Calculations on a Pt_V center in alpha-Zn3V2O8 (substituted fraction x = 1/4) with r²SCAN+rVV10 yield a total spin magnetic moment of the cell of 1 Bohr magnetons and a maximum spin magnetic moment on a single atom of 0.334 Bohr magnetons.
Calculations on a (100) slab of orthorhombic V2O5 (Pmmn) (t_film = 5.3 Å) with HISS yield an ionization potential (IP) of 10.1 eV.
Calculations on the (010) surface of In2AlNP2 (Imm2) (7.9 Å film) with HISS yield an ionization potential (IP) of 5.1 eV.
Calculations on ordered AlIn1.5Ga0.5NAs2 (Cm) with HSE06 yield a theoretical bandgap of 0.0 eV.
Calculations on W2Si3C5 (Imm2) with r2SCAN yield an average volume per atom of 12 Å³ per atom.
Calculations on the (101) surface of LaSc2In3 (P4/mmm) (10.3 Å film) with r2SCAN yield a density of states within about 0.2 eV of the Fermi energy of 0.746 states/eV per atom.
Calculations on an O_i^0 center in Nb4Cr4CN3 (Amm2) (24-atom simulation cell, with respect to the elemental phases) with PBEsol yield a formation energy E_f of 2.1 eV.
With HSE06, we obtain for a (001) slab of Ti2Ni3 (Cmcm) (t_film = 6.4 Å) a density of states within about 0.2 eV of the Fermi energy of 0.467 states/eV per atom.
With r²SCAN+D3(BJ), we obtain for Nb3VS8 (Imm2) a mean separation ⟨d⟩ between vanadium and its 6 closest neighbors of 2.406 Å.
With SOGGA, we obtain for KTcCl6 (R-3m) a density of states within about 0.4 eV of the Fermi energy of 0.895 states/eV per atom.
With PBEsol, we obtain for a (001) thin film of ZrS2 (approximately 13 Å thick) an electron affinity χ of 5.4 eV.
With OFR2, we obtain for a Nb_i^0 center in TaNb2MoS8 (Pmm2) (24-atom simulation cell, with respect to the elemental phases) (remark: doubtful: it includes the strain energy of another functional's geometry) a formation energy E_f of -2.3 eV.
With MACE-MPA-0 (machine-learned potential), we obtain for Sr2CaMg3 (P4/mmm) a bulk modulus B0 of 21 GPa.
With vdW-DF2, we obtain for a Cd_Ag center in AgAl4 (I4/mmm) (substituted fraction x = 1/5) an energy of substitution of 0.5 eV.
Calculations on LiCu2AgCl4 (I-4) with HSE06 yield a hole effective mass (harmonic mean over directions) of 2.432 mₑ, a median of the optical transition energies of 10.18 eV and an E_mix (ref. LiAg3Cl4 and LiCu3Cl4, both I-42m) of 4.127 meV per atom.
With r²SCAN+SOC, we obtain for a Zr_Ti center in Ti2Ga (I4/mmm) (substituted fraction x = 1/18) (remark: doubtful: it includes the strain energy of another functional's geometry) an energy of substitution of 0.3 eV.